DFT results

r2SCAN with spin–orbit coupling run on orthorhombic GaBF4 (space group Pnma) finished: valence-band spin-splitting energy = 0.00 meV, linear-in-k valence-band spin-splitting parameter = 0.00 eV Å, spin-orbit-induced spin splitting in the conduction band = 0.00 meV, spin-splitting strength α in the conduction band = 0.00 eV Å
r2SCAN+rVV10 run on Ag3SnTe3 (space group R-3) finished: Re(ε) at 633 nm = 15, Im(ε) at 633 nm = 15